compound	functional	remark	result
reaction Ta(cyclo[CCHCHCHCH])* → Ta* + cyclo[CCHCHCHCH]* on N-terminated ε-TaN(10-11)	rev-vdW-DF2	a much lower path may exist	Ta-C distance in the transition state (breaking bond) 3.62 Å; magnitude of the transition state's imaginary frequency (rigid slab) 29 cm-1; net Bader charge on the adsorbate in the transition state -0.07 e; zero-point correction to the forward barrier -0.05 eV
surface reaction Ta(CH3)Br4* + H* → TaBr4* + CH4* on the Al-terminated Al3Ta(110) surface	rev-vdW-DF2	-	Ta-C distance in the transition state (breaking bond) 2.47 Å; C-H distance in the transition state (forming bond) 1.38 Å; magnitude of the transition state's imaginary frequency (rigid slab) 754 cm-1; net Bader charge on the adsorbate in the transition state -1.78 e; zero-point correction to the forward barrier 0.02 eV